Calculated properties

InAs/a-TiO₂ interface by dielectric-dependent PBE0 (remark: a learned potential made the glass; this method failed its lab check) -> calculated insulator gap 4.661 eV
interface between Ag₃Sb and GaN(0001̄) by r²SCAN with HSE06 band edges (remark: this method failed its lab check) -> electron barrier 2.15 eV, hole barrier 1.01 eV
interstitial F at the Si₀.₇₅Ge₀.₂₅/Si(110) interface, 1.19×10¹⁴ per cm² by r2SCAN meta-GGA (remark: the alloy is an ordered stand-in) -> energy relative to the main interface site (as an interstitial, in the interior of Si) 0.04 eV, energy relative to the main interface site (as an interstitial, in the interface) 0.00 eV, energy relative to the main interface site (as an interstitial, in the interior of Si0.75Ge0.25) 0.00 eV
cubic InP(100)/tetragonal SnO(001) stack by r²SCAN+rVV10 with HSE06 band edges -> valence offset (film less substrate) -0.77 eV, conduction offset (film less substrate) 0.37 eV